First-principles data

- wurtzite AlN in P63mc, Sc on Al's site next to a vacancy of Al, charge 0, spin 3/2, about Cs symmetry, nucleus: Sc with 4 N at 2.00 to 2.11 Å, part of the defect, 4.44 Å from the atom with the most spin: DD-PBE0 on HSE06 geometries (remark: not checked against measurements) ⁴⁵Sc quadrupolar coupling constant C_Q -18.9 MHz
- alpha-aluminum oxide in R-3c, Al-site Sc (Sc_{Al}), charge -1, spin 1/2, about C1 symmetry, nucleus: Sc with 6 O at 2.04 to 2.19 Å, part of the defect and with the most spin: DFT-HSE06 (remark: not checked against measurements) ⁴⁵Sc quadrupolar coupling constant C_Q 10.3 MHz, EFG asymmetry (V_xx − V_yy)/V_zz 0.33